First-principles data

tetragonal CaCoNiSi2 (calcium cobalt nickel silicide) [#119] by r2SCAN meta-GGA -> volume 15.1 Å³ per atom
Al2TeSe2 [Cc] by r2SCAN meta-GGA -> volume 27.6 Å³ per atom